Simulation summary

crystal; space group; method; result
HgInAlTe4; No. 82; r2SCAN+rVV10; "average QTAIM atomic volume of Hg 29.0 Å3; average QTAIM atomic volume of In 24.4 Å3; average QTAIM atomic volume of Al 8.6 Å3; average QTAIM atomic volume of Te 43.0 Å3"
Fe2Pt9In; P4/mmm; DFT-r2SCAN; "average QTAIM atomic volume of Fe 9.5 Å3; average QTAIM atomic volume of Pt 16.7 Å3; average QTAIM atomic volume of In 12.8 Å3"
Cs3PdF5; No. 127; DFT-r2SCAN; "average QTAIM atomic volume of Cs 34.6 Å3; average QTAIM atomic volume of Pd 21.3 Å3; average QTAIM atomic volume of F 16.2 Å3"
Li3Cu4Ga2; No. 164; DFT-r2SCAN; "average QTAIM atomic volume of Li 3.2 Å3; average QTAIM atomic volume of Cu 17.0 Å3; average QTAIM atomic volume of Ga 17.6 Å3"
KTlCrO4; No. 63; DFT-r2SCAN; "average QTAIM atomic volume of K 20.7 Å3; average QTAIM atomic volume of Tl 28.5 Å3; average QTAIM atomic volume of Cr 7.4 Å3; average QTAIM atomic volume of O 18.1 Å3"
CrH16C8O2Br2; No. 2; r2SCAN+rVV10; "average QTAIM atomic volume of Cr 12.0 Å3; average QTAIM atomic volume of H 5.9 Å3; average QTAIM atomic volume of C 8.1 Å3; average QTAIM atomic volume of O 11.5 Å3; average QTAIM atomic volume of Br 35.1 Å3"
Ca3ZnAl3Si2; No. 189; DFT-r2SCAN; "average QTAIM atomic volume of Ca 13.6 Å3; average QTAIM atomic volume of Zn 24.6 Å3; average QTAIM atomic volume of Al 17.1 Å3; average QTAIM atomic volume of Si 33.4 Å3"
Y3Pd4Si4; Immm; DFT-r2SCAN; "average QTAIM atomic volume of Y 14.7 Å3; average QTAIM atomic volume of Pd 19.5 Å3; average QTAIM atomic volume of Si 18.5 Å3"
Cs2Rb3InI6; C2/m; r2SCAN+rVV10; "average QTAIM atomic volume of Cs 41.2 Å3; average QTAIM atomic volume of Rb 31.0 Å3; average QTAIM atomic volume of In 35.8 Å3; average QTAIM atomic volume of I 62.1 Å3"
CaAg3Al2; No. 65; DFT-r2SCAN; "average QTAIM atomic volume of Ca 14.5 Å3; average QTAIM atomic volume of Ag 23.8 Å3; average QTAIM atomic volume of Al 15.7 Å3"
LaCrRuO6; No. 2; r2SCAN+U; "average QTAIM atomic volume of La 19.1 Å3; average QTAIM atomic volume of Cr 6.8 Å3; average QTAIM atomic volume of Ru 9.8 Å3; average QTAIM atomic volume of O 13.5 Å3"
BaGa2O4; No. 36; DFT-r2SCAN; "average QTAIM atomic volume of Ba 24.6 Å3; average QTAIM atomic volume of Ga 8.9 Å3; average QTAIM atomic volume of O 16.1 Å3"
Ca3NiAu; No. 12; DFT-r2SCAN; "average QTAIM atomic volume of Ca 18.4 Å3; average QTAIM atomic volume of Ni 31.6 Å3; average QTAIM atomic volume of Au 45.3 Å3"
MnPt6Cu; No. 123; DFT-r2SCAN; "average QTAIM atomic volume of Mn 9.4 Å3; average QTAIM atomic volume of Pt 16.3 Å3; average QTAIM atomic volume of Cu 10.0 Å3"
CuS; No. 186; DFT-r2SCAN; "average QTAIM atomic volume of Cu 12.6 Å3; average QTAIM atomic volume of S 21.9 Å3"
BaCuTeF; No. 129; DFT-r2SCAN; "average QTAIM atomic volume of Ba 25.0 Å3; average QTAIM atomic volume of Cu 15.7 Å3; average QTAIM atomic volume of Te 36.2 Å3; average QTAIM atomic volume of F 15.1 Å3"
Sr2MgIr3Ga4; No. 115; DFT-r2SCAN; "average QTAIM atomic volume of Sr 17.8 Å3; average QTAIM atomic volume of Mg 6.5 Å3; average QTAIM atomic volume of Ir 28.1 Å3; average QTAIM atomic volume of Ga 17.8 Å3"
Pd7CuAs2; No. 139; DFT-r2SCAN; "average QTAIM atomic volume of Pd 16.6 Å3; average QTAIM atomic volume of Cu 11.8 Å3; average QTAIM atomic volume of As 14.5 Å3"
LiSrBi; No. 62; r2SCAN+rVV10; "average QTAIM atomic volume of Li 4.2 Å3; average QTAIM atomic volume of Sr 21.8 Å3; average QTAIM atomic volume of Bi 59.7 Å3"
C12H17MnN3; P-1; r2SCAN+rVV10; "average QTAIM atomic volume of N 12.7 Å3; average QTAIM atomic volume of H 7.0 Å3; average QTAIM atomic volume of Mn 11.9 Å3; average QTAIM atomic volume of C 9.1 Å3"
Mn2SnS6; No. 12; r2SCAN+rVV10; "average QTAIM atomic volume of Mn 9.1 Å3; average QTAIM atomic volume of Sn 13.9 Å3; average QTAIM atomic volume of S 24.5 Å3"
CaMg2Pd3; No. 123; DFT-r2SCAN; "average QTAIM atomic volume of Ca 13.2 Å3; average QTAIM atomic volume of Mg 5.7 Å3; average QTAIM atomic volume of Pd 26.9 Å3"
Cu2InSe2S; No. 9; DFT-r2SCAN; "average QTAIM atomic volume of Cu 14.4 Å3; average QTAIM atomic volume of In 20.0 Å3; average QTAIM atomic volume of Se 28.7 Å3; average QTAIM atomic volume of S 24.7 Å3"
ZnGeN2; P21/c; DFT-r2SCAN; "average QTAIM atomic volume of Zn 10.8 Å3; average QTAIM atomic volume of Ge 9.1 Å3; average QTAIM atomic volume of N 13.9 Å3"
Ba2Au6AlBi; No. 166; DFT-r2SCAN; "average QTAIM atomic volume of Ba 28.5 Å3; average QTAIM atomic volume of Au 27.4 Å3; average QTAIM atomic volume of Al 5.9 Å3; average QTAIM atomic volume of Bi 31.2 Å3"
V2Ni9Sb; No. 123; DFT-r2SCAN; "average QTAIM atomic volume of V 9.2 Å3; average QTAIM atomic volume of Ni 11.5 Å3; average QTAIM atomic volume of Sb 16.4 Å3"
Sr5In2Ga; No. 55; DFT-r2SCAN; "average QTAIM atomic volume of Sr 24.8 Å3; average QTAIM atomic volume of In 58.6 Å3; average QTAIM atomic volume of Ga 52.5 Å3"
Sc2MgZr4; Cmmm; DFT-r2SCAN; "average QTAIM atomic volume of Sc 20.8 Å3; average QTAIM atomic volume of Mg 10.3 Å3; average QTAIM atomic volume of Zr 28.8 Å3"
La6P5F; No. 12; r2SCAN+rVV10; "average QTAIM atomic volume of La 23.1 Å3; average QTAIM atomic volume of P 31.8 Å3; average QTAIM atomic volume of F 17.4 Å3"
Ti4CrAu3; P4/mmm; DFT-r2SCAN; "average QTAIM atomic volume of Ti 10.9 Å3; average QTAIM atomic volume of Cr 16.8 Å3; average QTAIM atomic volume of Au 23.3 Å3"
CdCrPuO6; P-31c; r2SCAN+U; "average QTAIM atomic volume of Cd 14.4 Å3; average QTAIM atomic volume of Cr 7.5 Å3; average QTAIM atomic volume of Pu 13.3 Å3; average QTAIM atomic volume of O 13.1 Å3"
Hf2FePdSb2; No. 122; DFT-r2SCAN; "average QTAIM atomic volume of Hf 15.1 Å3; average QTAIM atomic volume of Fe 15.8 Å3; average QTAIM atomic volume of Pd 21.1 Å3; average QTAIM atomic volume of Sb 25.6 Å3"